DFT results

P-3m1 BaMg<sub>2</sub>P<sub>2</sub>(10-11) on I4/mmm Ca<sub>4</sub>As<sub>2</sub>O(101) by r2SCAN+rVV10 → work of separation 1.12 J/m², shortest distance across 2.64 Å, interface dipole -0.0210 eV
F-43m ZnS(110) deposited on Fm-3m Na<sub>2</sub>O(110), fit 2 by r2SCAN+rVV10 with HSE06 band edges → valence offset (film less substrate) 0.397 eV, conduction offset (film less substrate) 0.209 eV